At the PBEsol level, willemite-II silicon nitride shows a ΔE relative to P31c of 83.42 meV/atom. At the PET-OMat-S (machine-learned potential) level, γ-germanium nitride (Fd-3m) shows a ΔE relative to P31c of 113.3 meV/atom. At the r2SCAN level, beta-Sn3N4 (P63/m) (remark: doubtful: it includes the strain energy of another functional's geometry) shows a ΔE relative to P31c of -3.58 meV/atom.